optB88-vdW run on L12 TiRh3, (111) surface plane, 6.6 Å slab finished: density of electronic states g(E) within roughly 0.2 eV on either side of the Fermi level = 1.258 states/eV per atom
PBEsol run on MnPd4Al5 intermetallic (P4/mmm, No. 123) finished: density of electronic states g(E) within roughly 0.2 eV on either side of the Fermi level = 0.447 states/eV per atom, spin polarization ratio near the Fermi energy = -31.81 %, Voigt–Reuss–Hill shear modulus = 63.61 GPa, E_Hill = 169.7 GPa, elastic constant C11 = 215.4 GPa, elastic constant C12 = 156.4 GPa
rMS-RPBEl run on Fe2PdNi (I4/mmm), (100) surface, 5.4 Å film finished: density of electronic states g(E) within roughly 0.2 eV on either side of the Fermi level = 0.925 states/eV per atom, spin polarization ratio near the Fermi energy = -65.56 %, maximum local spin moment = 3.166 μB
HISS run on indium gold antimonide InAu2Sb (P4/mmm, No. 123), (110) surface plane, 8.4 Å slab (remark: doubtful) finished: density of electronic states g(E) within roughly 0.2 eV on either side of the Fermi level = 0.292 states/eV per atom
r2SCAN run on Sc2Au6In intermetallic (C2/m, No. 12), (010) surface plane, 15.0 Å slab finished: density of electronic states g(E) within roughly 0.2 eV on either side of the Fermi level = 0.500 states/eV per atom
HSE06 run on NbMo3 intermetallic (Fm-3m, No. 225), (110) surface plane, 6.7 Å slab finished: density of electronic states g(E) within roughly 0.2 eV on either side of the Fermi level = 0.902 states/eV per atom
GAM run on Ta6VFe intermetallic (I4/mmm, No. 139) finished: density of electronic states g(E) within roughly 0.2 eV on either side of the Fermi level = 1.089 states/eV per atom
r2SCAN run on Mn2Hg5 intermetallic, (100) slab, ≈10-Å-thick layer finished: density of electronic states g(E) within roughly 0.2 eV on either side of the Fermi level = 0.409 states/eV per atom, spin polarization ratio near the Fermi energy = -21.88 %, maximum local spin moment = 4.127 μB
r2SCAN+D3(BJ)-ATM run on titanium ruthenium phosphide TiRu3P2 (Pmc21, No. 26), (110) surface plane, 9.8 Å slab finished: density of electronic states g(E) within roughly 0.2 eV on either side of the Fermi level = 0.534 states/eV per atom
v2-sregTM run on MgAg2TeSe4 (Imma, No. 74), (110) surface plane, 8.3 Å slab finished: density of electronic states g(E) within roughly 0.2 eV on either side of the Fermi level = 0.274 states/eV per atom
PBEsol run on magnesium iridium silicide Mg2Ir2Si (P4/mbm, No. 127) finished: density of electronic states g(E) within roughly 0.2 eV on either side of the Fermi level = 0.471 states/eV per atom, Voigt–Reuss–Hill shear modulus = 49.54 GPa, E_Hill = 133.5 GPa, elastic constant C11 = 246.5 GPa, elastic constant C12 = 215.4 GPa, elastic constant C13 = 70.68 GPa
r2SCAN+rVV10 run on Fe3CoNi6 (P21/m), (010) surface, 6.0 Å film finished: density of electronic states g(E) within roughly 0.2 eV on either side of the Fermi level = 0.729 states/eV per atom, spin polarization ratio near the Fermi energy = -59.52 %, maximum local spin moment = 3.216 μB
HSE06 run on Fe5Pt3PdNi intermetallic (P4mm, No. 99), (110) surface plane, 5.6 Å slab finished: density of electronic states g(E) within roughly 0.2 eV on either side of the Fermi level = 0.350 states/eV per atom, spin polarization ratio near the Fermi energy = -30.22 %, maximum local spin moment = 3.553 μB
vdW-DF3-opt2 run on Cu5Al (P-62m), (10-10) surface, 11.5 Å film finished: density of electronic states g(E) within roughly 0.2 eV on either side of the Fermi level = 0.372 states/eV per atom
r2SCAN+SOC run on ZrAg2 intermetallic (I4/mmm, No. 139), (100) surface plane, 5.3 Å slab (remark: doubtful) finished: density of electronic states g(E) within roughly 0.2 eV on either side of the Fermi level = 0.733 states/eV per atom
LDA run on TiVAl2 (P4/mmm) finished: density of electronic states g(E) within roughly 0.2 eV on either side of the Fermi level = 0.750 states/eV per atom, average vF = 3.175 10⁵ m/s